Calculated properties

According to HSE06, the (001) face of orthorhombic LaCrSe3 in Pnma (outermost layer Se, subsurface La, from the bulk band edges) has an ionization energy of 4.67 eV.

At the RPA+ on r2SCAN's orbitals level, interstitial antimony (Sb(i)) diffusion in bixbyite In2O3 (charge state +3) (remark: In r2SCAN a form with the displaced host atom further from the guest, or the host further rearranged, lies up to 0.4 eV below the lowest compact form; this method missed its lab check) shows a migration barrier (in all three dimensions) of 1.35 eV.